Calculated properties

Formula  Theory  Remark  ΔE (free gas → permeation TS) [eV]  Penetration barrier relative to the physisorption minimum [eV]
one O2 molecule on free-standing graphene with a divacancy whose 4 rim atoms are replaced by N  HSE06-D3(BJ) on r²SCAN+rVV10 geometries  r2SCAN+rVV10 missed its lab check on the few such cases measured; the gas bonds to the opening on its way, and may stay there; the molecule splits and forms again on the way; the molecule can also react with the sheet; partly strain, at r2SCAN+rVV10's lattice constant  2.97  3.08